[r2SCAN+rVV10//rev-vdW-DF2] adsorbed TaI₄ on Al-terminated Al₃Ta(110) (remark: the same calculation in rev-vdW-DF2 missed its lab check on binding energies): adsorption Gibbs free energy ΔG_ads(T, p) at T = 200 °C and p = 10 Pa, harmonic approximation = -2.05 eV, adsorption Gibbs free energy ΔG_ads(T, p) at T = 300 °C and p = 10 Pa, harmonic approximation = -1.76 eV, adsorption Gibbs free energy ΔG_ads(T, p) at T = 400 °C and p = 10 Pa, harmonic approximation = -1.48 eV
[HSE06] 4H-SiC in P6₃mc, interstitial iron atom, spin-polarized, total moment 2 μB at charge state 0 and 1 μB at charge state -1: total mass-weighted distortion ΔQ (0/-1) = 1.57 amu^½ Å, max. atomic displacement, 0/-1 = 0.16 Å
[r2SCAN with semicore states] a-InGaZnO (In:Ga:Zn = 10:1:1), In atom (bonded to 6 O at 2.08 to 2.36 Å), defect-free, melt-quenched sample 1 (remark: such values missed their lab check, which had only other elements; a learned potential made the glass): ¹¹⁵In quadrupolar coupling constant C_Q = -243 MHz
[r2SCAN] IrAl (CsCl prototype), Σ5 (310)[001] symmetric tilt GB, Cu on Al site, solute on the Al site 1.3 Å away from the interface plane, boundary area of 0.85 nm² per solute atom (remark: not checked against measurements): segregation energy relative to a substitutional site in bulk IrAl (negative = favorable segregation) = -0.06 eV
[rev-vdW-DF2] reaction MoH2Cp2* → MoH2(Cp)* + (Cp)* on Mo(110) precovered with 11.4 H per nm², 1.75 nm² surface supercell: length of the breaking Mo-C bond in the transition state = 2.78 Å, magnitude of the TS imaginary frequency with the slab atoms held fixed = 39 1/cm, Bader charge on the adsorbate in the transition state (net) = -1.34 e, ZPE correction to E_a,fwd = 0.01 eV
[DD-PBE0 on HSE06 geometries] HfZrO₄ in Pc, interstitial nitrogen atom, polar orthorhombic phase, Hf and Zr in alternate (001) planes, charge +2, spin 1/2, about C1 symmetry, nucleus: O with 1 N at 1.31 Å, 2 Hf at 2.17 to 2.29 Å and 1 Zr at 2.74 Å, 1.31 Å from the atom with the most spin: isotropic part of the ¹⁷O hyperfine tensor = -15.9 MHz, uniaxial hyperfine constant b of the oxygen-17 nucleus (A∥ = a + 2b) = -35.6 MHz, ¹⁷O C_Q = -11.3 MHz, ∫(ρ↑ − ρ↓) dV over the atom's Voronoi cell = 0.197 electrons
[r2SCAN-D4//ωB97X-D3(BJ)] the gas-phase dissociative ionization e⁻ + Sn(CH2tBu)Cl3 → Sn(CH2tBu)Cl2 + Cl⁺ + 2 e⁻ (remark: not checked against measurements): 0 K thermochemical limit for the reaction = 16.69 eV
[r2SCAN] tetragonal PbTiO₃ in P4mm, substitutional silicon impurity at the titanium site (remark: this charge state isn't settled): shortest Si–O bond length, q = +2 = 1.65 Å, magnitude of the Si displacement from its lattice site for defect charge +2 = 0.03 Å
[r2SCAN-D4//PBE0-D3(BJ)] the gas-phase reaction Ti(MeCp)(OtBu)3 → Ti(MeCp)(OH)(OtBu)2 + Me2C=CH2 (remark: not checked against measurements): one-step enthalpy of the transition state relative to the reactants at 298 K = 208.2 kJ mol⁻¹
[detailed balance with unit sticking on optB88-vdW//rev-vdW-DF2] CH3C(CH2)OH adsorbed on Ru(10-15) (remark: the same calculation in rev-vdW-DF2 missed its lab check on binding energies): log10 k_des(200 °C) in s⁻¹ = -2.4, log10 k_des(300 °C) in s⁻¹ = 1.1, log10 k_des(400 °C) in s⁻¹ = 3.5
[B2GP-PLYP-D3(BJ)//ωB97X-D3(BJ)] the gas-phase dissociative ionization e⁻ + HfCl3(OSiH3) → HfCl3⁺ + SiH3O + 2 e⁻ (remark: not checked against measurements): 0 K thermochemical limit for the reaction = 14.00 eV
[PBEsol] α-cristobalite SiO₂(101) surface with 4.9 single silanol groups per nm², band of the O-H stretch of OH bonded to Hf and Si (one mode per cell) at the reacting site after the step O-HfCl3* + NH3 → O-HfCl2(NH2)* + HCl (earlier: HfCl4 binds at O-H and loses Cl as HCl), 1.6 nm² supercell (remark: the product may have lower forms): ⟨d⟩ of the stretching bonds = 0.984 Å
[optB88-vdW//r2SCAN+rVV10] bare W(110), reaction C3H9Si* + H2O → C3H10Si + OH* at a full inhibitor layer of chlorotrimethylsilane (bound by SiMe3Cl → SiC3H9* + Cl*; 2.0 per nm²), 1.48 nm² cell (remark: r2SCAN+rVV10 missed its lab check on layers' densities and losses; includes a rearrangement of the surface; the products lie above the transition state): reaction barrier from the adsorbed state = 0.43 eV
[r2SCAN] ceria (CeO₂) in Fm3̄m, substitutional niobium impurity at the cerium site (remark: this charge state isn't settled): Bader charge on Nb for defect charge state q = +2 = 2.84 e
[B2GP-PLYP-D3(BJ)//ωB97X-D3(BJ)] gas-phase dissociation HfCl(OEt) → Hf(OEt) + Cl (remark: not checked against measurements; the spin-orbit correction may lower a closed shell slightly too much): bond dissociation energy at 0 K = 5.30 eV
[r2SCAN] Al3Lu in Pm-3m, interstitial Al (remark: not checked against measurements): ΔV_m = 0.0 Å³, effective attempt frequency ν* from the Vineyard formula = 0.80 THz, modulus of the transition state's imaginary vibrational frequency = 1.2 THz
[r2SCAN] additional F atom in a-Ti₃₅Si₂₂N₄₃, in one cell, at the highest saddle of the easiest endless path, with nearby atoms Si 1.76, Ti 2.27, Ti 2.50, Ti 2.73 Å away, without zero-point energy (remark: not checked against measurements; for H in metallic glasses such barriers are mostly above the measured ones; a learned potential made the glass): overall activation barrier per atom for permeation from F₂ in the gas phase = -1.53 eV, diffusivity activation energy (E_a) = 2.78 eV
[ωB97X-D3(BJ)] gas-phase reaction NbI₅ + HCl → NbClI₄ + HI: ΔS‡(298 K, 1 bar) relative to separated reactants on the singlet surface = -146.8 J/(mol K), ΔZPVE from the separated reactants to the singlet TS = -4.6 kJ mol⁻¹
[a collision-limit estimate on ωB97M(2)//PBE0-D3(BJ)] the gas-phase reaction SnMe3(OPh) → SnMe3 + OPh (remark: not checked against measurements): upper-limit estimate of log10(k_∞ / s⁻¹) at T = 200 °C = -14.0, upper-limit estimate of log10(k_∞ / s⁻¹) at T = 300 °C = -8.3, upper-limit estimate of log10(k_∞ / s⁻¹) at T = 400 °C = -4.2
[r2SCAN+rVV10] TiO₂ (amorphous), reaction Ti-O + NH3 → Ti-NH2 + H-O of one molecule with one Ti-O bond, no molecule present yet, one scissile bond of 1.78 Å chosen for a low-energy TS, Ti to be attacked linked to 5 O, leaving-group O linked to 2 Ti at 131° to that bond (remark: a learned potential made the glass): Bader charge on the attacked Ti atom = 2.29 e, partial charge (Bader) on the leaving O = -1.05 e
[HSE06] Si dangling bond back-bonded to two Si and one O near the SiO₂/Si(001) interface, 1.2 Å into the Si from interface 1, total charge 0, reaction: Si-H + HF → Si-F + H2 (remark: one path at one site in one model; the reactants have a lower arrangement; not checked against measurements): reactant-state energy measured from the neutral passivated site and a gas-phase HF molecule at infinite separation = 0.17 eV
[r2SCAN+rVV10] In-substituted wurtzite GaN (16.7% cation-site substitution), (0001) film, in-plane biaxial strain -2%, a single quasi-random Ga₄₀In₈N₄₈ configuration: volumetric mass density = 6.540 g cm⁻³, effective polar phonon frequency (⊥ c) = 561 1/cm, effective polar-mode frequency along the c-axis = 534 1/cm
[HSE06 on r2SCAN geometries] amorphous phase of InGaZnO₄ (3 K/ps quench), O atom (bonded to 2 In and 2 Zn; 3.70 Å from the defect) at an O vacancy (charge +2; the missing O was bonded to 1 In, 1 Ga and 1 Zn; nearest metals Ga at 2.2 Å, In at 2.3 Å, Zn at 2.3 Å, Zn at 2.7 Å and Zn at 3.2 Å) (remark: such values missed their lab check; a learned potential made the glass): ¹⁷O quadrupolar coupling constant C_Q = 2.21 MHz
[r2SCAN ΔSCF on r2SCAN+rVV10 geometries] clean Si(100)-p(2×2) surface with asymmetric dimers, B atom (in B2H6; bonded to 3 H, and to Si of the surface) of reacted B2H6 (rearranged), surface concentration Γ = 0.85 nm⁻² (remark: its lab check passed, but had no case like this; other products may be lower): B 1s core-electron binding energy (CEBE) from the adsorbate-free substrate's vacuum level on a scale anchored to one measured line = 193.37 eV
[PBEsol] (Y, Al) co-substituted perovskite CaTiO₃ (1 Y on Ca sites and 1 Al on Ti sites per 8 formula units), monodomain at 0 K and constant strain, one unstressed quasi-random configuration, SG P1, pseudocubic lattice parameters a ≤ b ≤ c (remark: the same calculation in r2SCAN+rVV10 missed its lab check; the cell is polar, so this may be a frozen ferroelectric's response; r2SCAN+rVV10 overestimates undoped CaTiO3's permittivity): minimum eigenvalue of the total (electronic + ionic) dielectric tensor = 103, intermediate principal component of the diagonalized static dielectric tensor = 126, static relative permittivity ε_r (maximum principal value) = 175
[HSE06 ΔSCF on r2SCAN+rVV10 geometries] bare monoclinic ZrO2(-111), Ru atom (bonded to 10 C) of intact adsorbed Ru(EtCp)2, coverage 0.75 per nm² (remark: its lab check passed, but had no case like this; its calibration, in a metal, may not carry over; less sure for a transition metal in a compound): Ru 3d5/2 core-electron binding energy (CEBE) from the adsorbate-free substrate's vacuum level on a scale anchored to one measured line = 285.60 eV
[HISS] O interstitial near the amorphous SiO₂/amorphous InGaZnO₄ interface, distance to interface 2 = 1.1 Å, in a-InGaZnO₄, CN(In) = 3 at q = +2, CN(Ga) = 1 and CN(Zn) = 2 at q = -2, E_F - E_VBM(a-InGaZnO₄) = 0, μ referenced to O₂ molecules (remark: one site in one model; not checked against measurements): formation energy (q = -1) = 3.36 eV
[HSE06] beta-Si3N4 in P63/m, Au on Si's site, charge +1, spin 1, about C1 symmetry, nucleus: N with 3 Si at 1.76 to 1.77 Å, 2.5 Å from the atom with the most spin: ¹⁴N isotropic hyperfine coupling constant = 7.81 MHz, dipolar hyperfine coupling T of ¹⁴N (A∥ = A_iso + 2T) = 6.30 MHz, e²Qq/h (¹⁴N) = -0.55 MHz, quadrupolar asymmetry parameter η_Q = 0.16, ∫(ρ↑ − ρ↓) dV over the atom's Voronoi cell = 0.229 electrons, s-orbital spin population in the atom's PAW sphere = 0.009 electrons
[ωB97M-V/SMD//B3LYP-D4] aqueous-phase attack of the HF₂⁻ ion that cleaves the Si–N bond of Si(NH₂)₂F-NHSiH₃ (a cluster representing silicon nitride), with 2 extra explicit water molecules and 1 M etchant, via an associative route (remark: this method missed its lab check; probably overstates the barrier, as another protonated group would leave first; ωB97M-V's Si-N barriers are far below those from measured etch rates): maximum Gibbs energy rise from the reactants or any minimum to a later transition state at 25 °C = 57.8 kJ mol⁻¹, per-bond log10 TST rate (rate in s⁻¹) for 1 M etchant at T = 25 °C = 2.7
[B2GP-PLYP-D3(BJ)//ωB97X-D3(BJ)] gas-phase dissociative electron attachment e⁻ + GeMe2(CF3) → GeMe(CF3) + CH3⁻ (remark: not checked against measurements): 0 K thermochemical limit for the reaction = 2.09 eV
[rev-vdW-DF2] SiH₂Cl(a) → SiH₂(a) + Cl(a) on the Ir(111) facet (remark: not checked against measurements): reaction energy for separately adsorbed reactants and products = -0.25 eV
[r2SCAN-D4//ωB97X-D3(BJ)] gas-phase dissociative ionization e⁻ + SiEt3 → SiEt2 + C2H5⁺ + 2 e⁻ (remark: not checked against measurements): 0 K thermochemical limit for the reaction = 10.87 eV